DFT results

r²SCAN+rVV10 gives an isolated Co adatom on Pt(111) under 1.5% biaxial compressive strain a d_min(adatom–Pt) at the saddle point of the lowest-energy hopping path of 2.37 Å, a transition-state height above the clean surface's topmost atom, for the lowest-barrier hop of 1.85 Å, a Bader charge at the saddle point of the lowest-barrier hop of 0.65 e and an abs(m_s) of the adatom from Hirshfeld partitioning, saddle point of the lowest-barrier hop of 2.44 Bohr magnetons.